Computed values

Cd3BeSe4 (R3m) / rVV10 / harmonic mean of the directional hole effective masses 0.184 m₀
RbGaBr$_{6}$ (P1, No. 1) / SCAN (remark: doubtful) / harmonic mean of the directional hole effective masses 3.036 m₀
RbLiCuAs (P2$_{1}$/m, No. 11), +3% (001) biaxial strain / r2SCAN meta-GGA / harmonic mean of the directional hole effective masses 0.817 m₀ / total energy per atom referenced to zero strain 6.457 meV/atom / avg. in-plane stress (+ = tension) 1.371 GPa
SeS (P1, No. 1), at p = 6 GPa / rev-vdW-DF2 (remark: doubtful: it relaxed to a cell whose proportions differ from the given one's by over 8%) / harmonic mean of the directional hole effective masses 0.188 m₀
Mg$_{2}$CuGaSe$_{4}$ (I-4, No. 82) / MS-B86bl / harmonic mean of the directional hole effective masses 0.574 m₀
Cs$_{3}$KAg$_{2}$As$_{2}$ (Pm, No. 6) / DFT-LDA / harmonic mean of the directional hole effective masses 1.764 m₀
C$_{12}$H$_{30}$I$_{4}$N$_{2}$ (C2/m, No. 12), at p = 6 GPa / DFT (PBEsol) (remark: doubtful) / harmonic mean of the directional hole effective masses 2.183 m₀
Rb3TcO4 (I-42m), +2% uniaxial strain along [100], other dimensions held / WC (remark: doubtful) / harmonic mean of the directional hole effective masses 6.293 m₀
SiBr3 (R-3) / rev-vdW-DF2 / harmonic mean of the directional hole effective masses 1.745 m₀ / G$_{VRH}$ 5.03 GPa / Young's modulus E in the Hill approximation 12.61 GPa / elastic tensor component C$_{11}$ 19.01 GPa / elastic tensor component C$_{12}$ 4.94 GPa
Pb3SnTi2O9 (Pm) / DFT-LDA (remark: doubtful) / harmonic mean of the directional hole effective masses 0.577 m₀
Zn$_{5}$In$_{2}$S$_{8}$ (I-4m2, No. 119) / mBJ / harmonic mean of the directional hole effective masses 0.958 m₀
C3H20N4O10 (Fmm2), at 1 GPa / r2SCAN+D3(BJ) (remark: doubtful) / harmonic mean of the directional hole effective masses 5.787 m₀
CSe$_{2}$ (P4$_{2}$/mnm, No. 136) / r2SCAN+D3(BJ) (remark: doubtful) / harmonic mean of the directional hole effective masses 1.171 m₀
CdTe (P4$_{2}$/mnm, No. 136) / MVS / harmonic mean of the directional hole effective masses 0.419 m₀ [experiment: CdTe (F-43m): hole mass = 0.72 m_e]
CaAl$_{2}$Te$_{4}$ (I422, No. 97), biaxially strained by +3% in the (110) plane, cell otherwise fixed / DFT (PBEsol) / harmonic mean of the directional hole effective masses 0.491 m₀ / total energy per atom referenced to zero strain 12.59 meV/atom / avg. in-plane stress (+ = tension) 2.161 GPa
LaLuO$_{3}$ (Imma, No. 74) / WC / harmonic mean of the directional hole effective masses 0.913 m₀
BeHgMg2Te4 (No. 156) / DFT (PBEsol) / harmonic mean of the directional hole effective masses 0.218 m₀ / median of the optical transition energies 4.376 eV
Cd$_{2}$Be$_{3}$S$_{5}$ (I-4m2, No. 119) / DFT (PBEsol) / harmonic mean of the directional hole effective masses 0.461 m₀
Cu2InAlO4 (P2/m) / PBEsol+U (remark: doubtful) / harmonic mean of the directional hole effective masses 1.296 m₀
TiSiC$_{2}$ (P6$_{3}$mc, No. 186) / GLLB-SC / harmonic mean of the directional hole effective masses 1.910 m₀
Zn2Cd2SSeTe2 (Amm2), -2.4% biaxial strain in the (001) plane / PBEsol+D3(BJ) (remark: doubtful: the differences between the cells may be largely numerical noise or rounding) / harmonic mean of the directional hole effective masses 0.170 m₀
C$_{6}$H$_{8}$N$_{3}$S$_{5}$Re (P-1, No. 2) / rVV10 / harmonic mean of the directional hole effective masses 3.008 m₀ / G$_{VRH}$ 4.77 GPa / Young's modulus E in the Hill approximation 12.90 GPa / Poisson's ratio from the Hill-averaged bulk and shear moduli 0.353
AgAlTiTe$_{4}$ (I-4, No. 82) / r2SCAN meta-GGA (remark: doubtful) / harmonic mean of the directional hole effective masses 0.650 m₀
HfZr3O8 (P1), -0.75% biaxial strain in the (001) plane / r2SCAN+rVV10 / harmonic mean of the directional hole effective masses 1.990 m₀